Computed values

Al₂Sc₂InN₅ in Imm2, no. 44 by PET-OMAD-S (machine-learned potential) → Θ_D (elastic) 533.3 K
Lu2S2Te in Immm by PET-OMat-S (machine-learned potential) → V/N 28 Å³ per atom
IrTi₂ in I4/mmm, no. 139 by HISS+SOC → theoretical energy gap 0.0 eV
RbBrF₂ in P6₃/mmc, no. 194 by DD-RSH-CAM → theoretical smallest direct gap 8.036 eV